Calculated properties

- aqueous Si-Sn scission with HF as the etching species (SiH2(OH)-SnH3 cluster for SiGeSn), 3 extra explicit H2O, [etchant] = 1 M, associative pathway: ωB97M-V/SMD//B3LYP-D4 (remark: this method missed its lab check) electronic energy of the third intermediate relative to the separated reactants (with the bond broken and a new group on the center) -35.5 kJ/mol, relative electronic energy of the H-transfer transition state TS4 (separated reactants as zero) -16.8 kJ mol⁻¹, E_elec(PC) rel. to isolated reactants -126.1 kJ mol⁻¹
- Ge–Si bond cleavage in GeH(GeH3)2-SiH3 (a cluster model of SiGe) by HF2⁻ in aqueous solution, 3 additional explicit water molecules, 1 M etchant, direct pathway without adduct formation: ωB97M-V/C-PCM//B3LYP-D4 (remark: this method missed its lab check; no saddle was found, so a constrained structure stands in for it) G(TS1) − G(separated reactants) for Ge-F formation and Ge-Si cleavage at 25 °C 181.2 kJ mol⁻¹